Q: What does HSE give for an O vacancy with added S near the interface of amorphous SiO2 on amorphous InGaZnO4 (3.3 Å into the amorphous InGaZnO4 from interface 1) (remark: one site in one model; includes a wider rearrangement of the stack; not checked against measurements)?
A: The binding energy (positive if bound) relative to a free S atom (charge +1 before and after) is 1.84 eV and the binding energy (positive if bound) relative to a free S atom (charge 0 before and after) is 3.34 eV.

Q: What does HSE give for a Si dangling bond (backed by three Si) with added S near the interface of HfO2 on Si(001) (0.6 Å into the Si from interface 1, the upper (001) face of Si against HfO2) (remark: one site in one model; a nearby site is lower; a lower state of another sort isn't counted; the site was built around H, so may be tight; a lower structure may be missing; the passivant also bonds to other atoms; includes a wider rearrangement of the stack; not checked against measurements)?
A: The binding energy (positive if bound) relative to a free S atom (charge +1 before and after) is 3.54 eV.

Task: estimate the HSE result for an O vacancy with added S near the interface of Al2O3 on cation-terminated In0.5Ga0.5As(001) (0.1 Å into the In0.5Ga0.5As from interface 1, the upper cation-terminated (001) face of In0.5Ga0.5As against Al2O3) (remark: one site in one model; includes a wider rearrangement of the stack; not checked against measurements).
Answer: binding energy (positive if bound) relative to a free S atom (charge 0 before and after) 3.45 eV, binding energy (positive if bound) relative to a free S atom (Fermi level at the VBM of In0.5Ga0.5As) 3.45 eV, binding energy (positive if bound) relative to a free S atom (Fermi level at mid-gap of In0.5Ga0.5As) 3.45 eV and binding energy (positive if bound) relative to a free S atom (Fermi level at the CBM of In0.5Ga0.5As) 3.45 eV